SmCrO4Cl (C2/m) by r²SCAN+rVV10 (remark: 4f levels left out) => calculated band gap 1.74 eV
Ba2HfO4 (I4/mmm) by HSE06 => calculated band gap 4.85 eV
Mg2Zn3Se5 (I-4m2) by HSE06 => calculated least direct gap 2.84 eV, calculated band gap with spin-orbit coupling 2.70 eV
Y4SbS2 (Cmcm) by r2SCAN => net magnetic moment 0.00 μB per atom
Sr2Pd6Ge (C2/m) by revTPSS => net magnetic moment 0.00 μB per atom
Cu2GeSeS2 (Cc) by r2SCAN => net magnetic moment 0.00 μB per atom
Mg2GeO4 (Fd-3m), Ag_i by the study of a defect (r²SCAN, against HSE06's band edges) => defect's formation energy in mid-gap, under the growth that favours it 6.82 eV, interstitial's formation energy in mid-gap, from its element 6.82 eV
CaNi2Si (P6_3/mmc), v_Ni[0] by r2SCAN => change of the net moment by a vacancy 0.00 μB
Cu2Ni3Se8 (R-3m) by r²SCAN+rVV10 => bulk modulus 84 GPa
ordered CuMg14Ga0.5Al0.5O16 (Cmmm) by r²SCANh => formation energy -2.81 eV per atom
ScCo2B2 (I4/mmm) by r2SCAN => shear modulus 139 GPa, Young's modulus 334 GPa
chalcopyrite CuGaTe2 by r2SCAN => calculated least direct gap 0.71 eV [measured: band gap 1.24 eV (300 K, p-type)]